Simulation summary

Within GGA-PBE, ordered Ta0.5Nb0.5N(11-20) (P-6m2) (4.4 Å film) is found to have an E_vac − EF of 3.55 eV.

CoNiGeSi (Pmc21) was studied in MACE-MPA-0 (machine-learned potential), where its lowest ω_opt(Γ) (< 0 if imaginary) equals 134.7 1/cm.

Within PET-OMat-S (machine-learned potential), Fe7Co (Im-3m) is found to have a volume per atom of 11.5 Å³/atom.

Measurements on SiO2 (amorphous) find an ionisation energy of 9.4 eV. Within GGA-PBE, alpha-quartz SiO2(0001) (9.2 Å film) is found to have an IP of 8.39 eV.

Within HSE06, a sheet of Ti2N2ClBr (remark: doubtful) is found to have an IP of 6.89 eV.

Within optB88-vdW, the neutral Se_S defect (site 2 of 3) in ordered CdS0.6Se0.2Te0.2 (Cm) (30-atom cell, from the pure elements) (remark: doubtful: it includes the strain energy of another functional's geometry) is found to have a formation energy of 0.43 eV.

Within PBE+D3(BJ), a 2D sheet of 6H-CdI2 (P-3m1) (1 layer) is found to have a cleaving energy of 0.22 J/m2.

CuInS2(11-20) (P63/mmc) (3.9 Å film) was studied in LDA (remark: doubtful: it includes the strain energy of another functional's geometry), where its surface formation energy equals 0.36 J/m2.

Within LAK, CsHClF(010) (Ima2) (10.3 Å film) is found to have an electron affinity (EA) of 1.50 eV.

Li2NbBiO6 (R-3) was studied in AM05, where its electron effective mass m* equals 0.76 m_e.

The neutral V_Al defect (site 3 of 5) in ordered W0.5Mo0.5Al5 (P312) (36-atom cell, from the pure elements) was studied in GGA-PBEsol, where its formation energy equals 2.10 eV.

A 2D sheet of ZnWO4 (C2/c) (1 layer) was studied in r2SCAN0, where its calculated minimum vertical band gap equals 6.152 eV.